First-principles data

We ran r²SCAN on tetragonal Ga$_{4}$Sc$_{3}$HfSb$_{4}$ [I4mm] (remark: without LO-TO splitting) and found that its highest zone-center phonon frequency is 257 cm-1.